{"compound": "Y2Fe2Ni15", "space_group": "R-3m", "method": "r²SCAN", "largest atomic moment [μB]": 2.99, "magnetisation [T]": 0.66, "size of the spin polarisation at Fermi level [%]": 68, "lead of parallel spins over the best other order [meV per magnetic atom]": 18}
{"compound": "Ag2GeSe2S", "space_group": "Cmc21", "method": "HSE06+D3", "volume [Å³ per atom]": 23.4}
{"compound": "PdAsS", "space_group": "P2_13, no. 198", "method": "a learned potential, on slabs that it relaxed and DFT didn't", "mean surface energy of the equilibrium shape, from slabs that a learned potential relaxed and DFT didn't [J/m²]": 0.762, "share of the equilibrium shape on its main form of face, from slabs that a learned potential relaxed and DFT didn't [%]": 96, "flatness of the equilibrium shape, from slabs that a learned potential relaxed and DFT didn't": 1, "elongation of the equilibrium shape, from slabs that a learned potential relaxed and DFT didn't": 1, "sphericity of the equilibrium shape, from slabs that a learned potential relaxed and DFT didn't": 0.82}
{"compound": "GeSiO4", "space_group": "P3_121, no. 152", "method": "r²SCAN", "density [g/cm³]": 3.50, "energy above competing phases [meV/atom]": 49, "cohesive energy [eV/atom]": 5.66}
{"compound": "W5Mo4", "space_group": "I4/mmm, no. 139", "system": "(110)-oriented surface, slab: large", "method": "r²SCAN", "adsorption energy of C by r2SCAN [eV]": 1.07, "adsorption energy of O by r2SCAN [eV]": -1.95, "adsorption energy of C less that of O by r2SCAN [eV]": 3.02}
{"compound": "beta'-Mo9O26", "method": "r2SCAN+U", "remark": "the magnetic order is undecided", "largest atomic moment [μB]": 0.20, "magnetisation [T]": 0.00, "lead of parallel spins over the best other order [meV per magnetic atom]": 0.0}
{"compound": "KZr2(AsO4)3", "space_group": "R-3c", "method": "r2SCAN+rVV10", "calculated band gap [eV]": 5.03}
{"compound": "η-Nb3Fe3N", "system": "(100)-oriented surface", "method": "r²SCAN", "surface energy [J/m²]": 2.90}
{"compound": "In3AlAs4", "space_group": "P-43m, no. 215", "method": "HSE06+D3", "calculated least direct gap [eV]": 1.23, "calculated band gap with spin-orbit coupling [eV]": 1.11, "density [g/cm³]": 5.38, "energy above competing phases [meV/atom]": 9}
{"compound": "Y3Se4", "space_group": "I4/mmm, no. 139", "method": "r²SCAN", "elongation of the equilibrium shape": 1.27, "flatness of the equilibrium shape": 1, "share of the equilibrium shape on its main form of face [%]": 72, "mean surface energy of the equilibrium shape [J/m²]": 0.519, "formation energy of a 5 nm particle [eV per atom]": -2.007, "sphericity of the equilibrium shape": 0.80}
{"compound": "NaLa12Ag3Ge4S28", "space_group": "P3, no. 143", "system": "(01-11)-oriented surface", "method": "r²SCAN", "remark": "perhaps lowered by a distortion", "surface energy [J/m²]": 0.72}
{"compound": "Hf5TaGe4", "space_group": "P4/m, no. 83", "method": "r²SCAN", "density [g/cm³]": 12.38, "energy above competing phases [meV/atom]": 4, "cohesive energy [eV/atom]": 6.25, "states at Fermi level [per eV per atom]": 0.50}
{"compound": "AgZn2AlTe4", "space_group": "I-42m", "method": "HSE06", "calculated least direct gap [eV]": 2.01, "calculated band gap with spin-orbit coupling [eV]": 1.76}
{"compound": "Zr2O", "space_group": "P312, no. 149", "system": "(0001)-oriented surface", "method": "r2SCAN+rVV10", "surface energy [J/m²]": 1.92}
{"compound": "Zr3Al3C5", "space_group": "P6_3/mmc, no. 194", "method": "r²SCAN", "density [g/cm³]": 5.13, "energy above competing phases [meV/atom]": -3, "cohesive energy [eV/atom]": 6.68, "states at Fermi level [per eV per atom]": 0.08, "measured": "density = 5.02 g/cm³ (ceramic)"}
{"compound": "Mn2Pt5Ga", "space_group": "Cmmm, no. 65", "method": "r²SCAN", "magnetic moment [μB per atom]": 1.16}
{"compound": "AgCuHgGeTe4", "space_group": "I-4, no. 82", "system": "(114)-oriented surface", "method": "r²SCAN", "surface energy [J/m²]": 0.34}
{"compound": "TiOF (titanium(III) oxyfluoride)", "space_group": "P2_1/c, no. 14", "system": "(100)-oriented surface", "method": "r²SCAN", "adsorption energy of whole NH3 in r2SCAN [eV]": -1.14}
{"compound": "PbMn24Si7O32F16", "space_group": "Cm, no. 8", "method": "r2SCAN+U", "largest atomic moment [μB]": 4.23, "magnetisation [T]": 0.00, "lead of parallel spins over the best other order [meV per magnetic atom]": -23}
{"compound": "maslovite (BiPtTe)", "system": "(110)-oriented surface", "method": "r²SCAN", "surface energy [J/m²]": 0.59}
{"compound": "Cu3In2", "space_group": "P-3m1, no. 164", "method": "r²SCAN", "magnetic moment [μB per atom]": 0.00}
{"compound": "Li4Mo3O8", "space_group": "C2, no. 5", "method": "r2SCAN+U+rVV10", "volume [Å³ per atom]": 10.6}
{"compound": "SbAsSe3", "space_group": "P2_1/c, no. 14", "method": "r2SCAN+D4", "formation energy [eV per atom]": -0.20}
{"compound": "Zn2GeSiN4", "space_group": "P2_1, no. 4", "system": "(101)-oriented surface", "method": "r²SCAN", "surface energy [J/m²]": 1.91}
{"compound": "TbCuTe2", "space_group": "P3m1, no. 156", "method": "HSE06", "remark": "4f levels left out", "calculated least direct gap [eV]": 2.04}
{"compound": "LiSn2P2", "space_group": "R-3m, no. 166", "method": "vdW-DF3-opt2", "formation energy [eV per atom]": -0.26}
{"compound": "Rb2ZrTe3", "space_group": "P2_1/c, no. 14", "method": "r2SCAN+rVV10", "shear modulus [GPa]": 7, "Young's modulus [GPa]": 18}
{"compound": "Nb2(PO4)3", "space_group": "R-3c, no. 167", "system": "face: (1 0 4)", "method": "r2SCAN+rVV10, with faces that a learned potential relaxed and DFT didn't", "formation energy of a 5 nm particle, from slabs that a learned potential relaxed and DFT didn't [eV per atom]": -2.514}
{"compound": "Li4CaP2", "space_group": "R-3m, no. 166", "method": "a fit to the RPA's screening (on r2SCAN's bands)", "inverse range of the screening [Å⁻¹]": 1.17}
{"compound": "Zn2SiO4-III", "space_group": "Pnma", "system": "Sb on Si's site", "method": "the study of a defect in HSE06 (with r2SCAN's lattice and size correction)", "defect's acceptor level by HSE06, above the valence-band top [eV]": 3.59, "defect's deepest level by HSE06, from the nearer band edge [eV]": 1.32, "Sb's donor level below the conduction-band bottom, by HSE06 [eV]": 1.32}
{"compound": "ZrMn4Al8", "space_group": "I4/mmm", "method": "r²SCAN", "density [g/cm³]": 4.51, "energy above competing phases [meV/atom]": 33, "cohesive energy [eV/atom]": 3.99, "states at Fermi level [per eV per atom]": 0.48}
{"compound": "Mg4Te3Se", "space_group": "P-4m2, no. 115", "method": "r2SCAN+rVV10", "binding energy of a hydrogen-like donor [meV]": 72.4, "orbital radius of a hydrogen-like donor [Å]": 14.0, "static permittivity that screens a point charge": 7.2}